Task: estimate the HSE06 on r²SCAN+rVV10 geometries result for an isolated slab with 3 metal-atom layers built from bulk ferroelectric Pca21 Hf₀.₅Zr₀.₅O₂ in the (111) orientation (polar axis c, Hf and Zr in alternate planes, with 1 × (F⁻ added on the positive face and O replaced by F on the negative face) per 45 Å² cell) (remark: not checked against measurements; the k-mesh can miss a band edge).
Answer: electron affinity from the bulk CBM at the positive polar surface 2.74 eV and E_vac − E_CBM(bulk) at the negative polar face 2.31 eV

Q: What does HSE06 on r²SCAN+rVV10 geometries give for a free-standing (011) film of 8 cation layers cut from non-polar orthorhombic (Pbcn) HfO2 (indexed on a 4.9 × 5.7 × 5.2 Å cell, bare) (remark: not checked against measurements; the k-mesh can miss a band edge)?
A: The EA (bulk band edge, mean of both faces) is 2.29 eV.

Q: What does one-shot HSE06 on r²SCAN+rVV10 orbitals and geometries give for a freestanding (110)-oriented monoclinic ZrO₂ (P21/c) thin film with a thickness of 8 cation layers (with 1 × (O replaced by 2 F) on each face per 39 Å² cell) (remark: not checked against measurements; the k-mesh can miss a band edge)?
A: The EA (bulk band edge, mean of both faces) is 3.74 eV.

Task: estimate the r²SCAN+rVV10 result for a free-standing (112)-oriented anatase TiO₂ film (I41/amd, 6 cation layers thick) (in-plane lattice relaxed, with areas as cut, bare) (remark: not checked against measurements; the k-mesh can miss a band edge).
Answer: EA (bulk band edge, mean of both faces) 5.66 eV